{"compound": "face-centered cubic Rh", "method": "r2SCAN meta-GGA", "C44 [GPa]": 196.7, "measured": "C44 184 GPa (single crystal)"}
{"compound": "LiZnVS₄", "space_group": "I4̄", "system": "pressurized to 0.5 GPa", "method": "MACE-MPA-0+D3(BJ) (machine-learned potential)", "C44 [GPa]": 17.13, "Poisson's ratio (Voigt–Reuss–Hill average)": 0.323, "polycrystalline longitudinal elastic wave velocity vl [km s⁻¹]": 4.236, "isotropic aggregate VS [km s⁻¹]": 2.165, "elastic Debye temperature θD [K]": 261.9}